Calculated properties

KGeSiH (Pmn21) / r2SCAN / net magnetization: 0.00 μB per atom
CaCr<sub>2</sub>Al<sub>20</sub> (Fd-3m) / r2SCAN (remark: the magnetic order is undecided) / net magnetization: 0.14 μB per atom
LaY (Fd-3m) / r2SCAN / net magnetization: 0.00 μB per atom
CuSi<sub>4</sub>P<sub>3</sub> (R3m) / HSE06 / net magnetization: 0.00 μB per atom
Ni<sub>5</sub>O<sub>3</sub>(OH)<sub>4</sub> (C2) / r2SCAN / net magnetization: 0.00 μB per atom
RbSiHF6 (P1) / r2SCAN / net magnetization: 0.00 μB per atom
HgTi(BO3)2 (R-3) / r²SCAN+D4 / net magnetization: 0.00 μB per atom
BaBe<sub>2</sub>(PO<sub>4</sub>)<sub>2</sub> (C2/c) / r2SCAN / net magnetization: 0.00 μB per atom
Sr<sub>10</sub>Al<sub>2</sub>ClF<sub>25</sub> (Fd-3m) / r2SCAN / net magnetization: 0.00 μB per atom
Li<sub>3</sub>B<sub>7</sub>O<sub>12</sub> (P-1) / r2SCAN / net magnetization: 0.00 μB per atom
Cu<sub>2</sub>Hg<sub>2</sub>AsI<sub>3</sub> (P-4m2) / HSE06 / net magnetization: 0.00 μB per atom
LiHfNSe (Pmmn) / r²SCAN+rVV10 / net magnetization: 0.00 μB per atom
BaBiO<sub>2</sub>I (I4mm) / r²SCAN+rVV10 / net magnetization: 0.00 μB per atom
ZnHfSe3 (Cmc21) / HSE06+D3 / net magnetization: 0.00 μB per atom
KLi2LaF6 (P4/mmm) / r2SCAN / net magnetization: 0.00 μB per atom
Mg<sub>3</sub>GeSe<sub>4</sub> (R3m) / r²SCAN+rVV10 / net magnetization: 0.00 μB per atom